MS1 gives a sheet of Sn2Te3 (R-3m) (3 layers) (remark: doubtful) a D(E) averaged from about 0.2 eV below to about 0.2 eV above EF of 0.496 states/eV per atom.
hybrid DFT (HSE06) predicts that a (100) slab of NiHfAs2 (film thickness ~10 Å, plane indexed on the ordered lattice, Sb replacing the outermost As atoms) has a D(E) averaged from about 0.2 eV below to about 0.2 eV above EF of 0.418 states/eV per atom.
DFT-PBEsol gives the (110) surface of HfPdCuGa (F-43m) (4.4 Å film) a D(E) averaged from about 0.2 eV below to about 0.2 eV above EF of 0.645 states/eV per atom.
DFT-PBEsol gives the (11-20) surface of BaGa2Ge2 (P-3m1) (10.8 Å film) a D(E) averaged from about 0.2 eV below to about 0.2 eV above EF of 0.121 states/eV per atom.
DFT (LDA) gives BaCuSn (C2/m) a D(E) averaged from about 0.2 eV below to about 0.2 eV above EF of 0.597 states/eV per atom.
hybrid DFT (HSE06) gives a (110)-oriented NbW4Mo surface (Amm2) (film thickness 7.8 Å) a D(E) averaged from about 0.2 eV below to about 0.2 eV above EF of 0.568 states/eV per atom.
DFT-PBEsol predicts that Pd6Sb2P (P-62m) has a D(E) averaged from about 0.2 eV below to about 0.2 eV above EF of 0.584 states/eV per atom.
HISS predicts that a (101)-oriented ordered Mg0.8Zn0.2In surface (P4/mmm) (film thickness 12.6 Å) (remark: doubtful) has a D(E) averaged from about 0.2 eV below to about 0.2 eV above EF of 0.338 states/eV per atom.
BEEF-vdW predicts that a (101)-oriented Sc5IrPt4 surface (P4/mmm) (film thickness 12.8 Å) (remark: doubtful) has a D(E) averaged from about 0.2 eV below to about 0.2 eV above EF of 0.557 states/eV per atom.
r2SCAN+rVV10 predicts that NbMo2SSe5 (Cm) has a D(E) averaged from about 0.2 eV below to about 0.2 eV above EF of 0.343 states/eV per atom.
DFT (r2SCAN) gives a (001)-oriented Mn4GeS8 surface (F-43m) (film thickness 4.6 Å) a D(E) averaged from about 0.2 eV below to about 0.2 eV above EF of 0.329 states/eV per atom, a DOS spin polarization near EF of 87.12 % and a maximum local spin moment of 3.855 μ_B.
vdW-DF2 gives a (11-20)-oriented Ni2CuAl4 surface (R3m) (film thickness 6.9 Å) a D(E) averaged from about 0.2 eV below to about 0.2 eV above EF of 0.539 states/eV per atom.